RhCoSi4 (space group I422, tetragonal) by WC (remark: doubtful: it includes the strain energy of another functional's geometry) → mixing enthalpy with respect to I4/mcm CoSi2 and I4/mcm RhSi2 39.79 meV/atom
MgSc2Al (space group Fm-3m) by SG4 → cell volume per atom 20 Å^3/atom
ordered In0.2Al0.8P0.8Sb0.2 (space group R3m, rhombohedral), +3% strain along [11-20], no Poisson relaxation by M08-HX → calculated electronic band gap 2.8 eV
Al2ZnSe4 (space group P-42m, tetragonal) by r²SCAN+D3(BJ) (remark: doubtful: it includes the strain energy of another functional's geometry) → formation enthalpy -1.0 eV per atom